## 1T-VSe₂, (0001) biaxial strain, ε = -0.8%
PBEsol+DMFT results
long-time d-shell moment in the paramagnet (maximum over sites): 0.594 Bohr magnetons
maximum equal-time d-shell moment: 1.920 Bohr magnetons
quasiparticle mass enhancement: 1.578

## tetragonal VIr [I4₁/amd], fixed TaIr cell
PBEsol+DMFT results
long-time d-shell moment in the paramagnet (maximum over sites): 0.488 Bohr magnetons
maximum equal-time d-shell moment: 1.956 Bohr magnetons
quasiparticle mass enhancement: 1.430